Computed values

Q: What does rev-vdW-DF2 give for the reaction HI* → H* + I* on Rh(111) precovered with 1.3 hfac per nm² (1.57 nm² cell, hfac: hexafluoroacetylacetonate) (remark: the saddle is mainly another motion than the bond's breaking)?
A: The length of the breaking I-H bond in the transition state is 1.71 Å, the ν‡ (magnitude of the imaginary frequency, fixed slab) is 455 cm⁻¹, the q_Bader(ads) at the TS is 0.33 e and the zero-point energy correction to the forward activation energy is -0.04 eV.

Q: What does r2SCAN ΔSCF on r2SCAN+rVV10 geometries give for an O atom (in C11H19O2Ti; bonded to H and Ti, and to Ti of the surface) of the adsorbed product of the step O-Ti(C5Me5)(OMe)2* + H2O → O-Ti(C5Me5)(OH)(OMe)* + MeOH (earlier: Ti(C5Me5)(OMe)3 binds at O-H and loses OMe as MeOH) on OH-terminated anatase TiO2(001) (4.7 terminal OH nm⁻²) (0.78 nm⁻² coverage) (remark: not checked against measurements; the real surface's full reconstruction is left out; the product may have lower forms)?
A: The XPS chemical shift of O 1s vs. O bonded to 2 H in H2O(g) is -2.34 eV, the O 1s initial-state shift vs. O bound to 2 H in H2O(g) is 1.36 eV and the final-state component ΔE_final of the O 1s shift from O bonded to 2 H in H2O gas is -3.70 eV.

Task: estimate the RPBE//r2SCAN+rVV10 result for the reaction Zn* + 2 F* + 2 THF(g) → Zn vacancy + ZnF2(THF)2(g) at a top Zn atom (originally bonded to 5 F) on ZnF2(110) (1.65 nm² cell) (remark: not checked against measurements).
Answer: energy of the overall reaction per atom removed 1.16 eV

Q: What does r2SCAN with semicore states give for an O atom (bonded to 1 In and 2 Ga at 1.87 to 2.21 Å) in amorphous In-Ga-Zn-O (In:Ga:Zn = 3:2:1) (defect-free quenched configuration #7) (remark: such values missed their lab check; a learned potential made the glass)?
A: The nuclear quadrupole coupling constant C_Q of ¹⁷O is 5.70 MHz.

Task: estimate the ωB97M-V/C-PCM//B3LYP-D4 result for the aqueous cleavage of the B-O bond of B(OH)F-OSi(OH)3 (a cluster model of borosilicate glass) by OH⁻ with N(CH3)4⁺ (3 further explicit waters, etchant at 1 mol/L, its parts already together, associative path) (remark: this method missed its lab check).
Answer: Gibbs free energy of activation ΔG‡ at 25 °C for the greatest climb from the reactants or any previously reached minimum 62.7 kJ mol⁻¹ and common logarithm of the transition-state theory (TST) rate per bond per second with 1 molar pre-associated etchant at 25 °C 1.8

Q: What does r2SCAN+rVV10 give for the etch step *Ti + *Br → TiBr(g) (the Ti is an adatom, and takes Br from the terrace) on Br-covered Ti(0001) (0.8 Br atoms per nm² on the terrace) (lateral cell area of 1.19 nm²) (remark: not checked against measurements; r2SCAN+rVV10's magnetism here may be an artefact)?
A: The energy of reaction to the adsorbed products, desorption energy not included is -0.03 eV.

Q: What does r2SCAN+rVV10 give for the band of the antisymmetric N-C stretch of CH3 bonded to N (the higher in wavenumber of 2 such; one mode per cell) at the reacting site after the step O-H* + SiMe2(NMe2)2 → O-SiMe(NMe2)2* + CH4 on hydroxylated α-cristobalite SiO2(101) (single silanols, 4.9 OH/nm²) (lateral cell size 1.6 nm²) (remark: not checked against measurements; the product may have lower forms)?
A: The infrared intensity I_⊥ (per cell, field perpendicular to the surface plane) is 11 km/mol.

Task: estimate the optB86b-vdW on r2SCAN geometries result for osmium diffusion via vacancies in Si2Zr (space group Cmcm) (on Zr's site, paired with a Zr vacancy, axes c < a < b) (remark: not checked against measurements).
Answer: binding energy of the solute–vacancy pair (positive values mean binding) 0.01 eV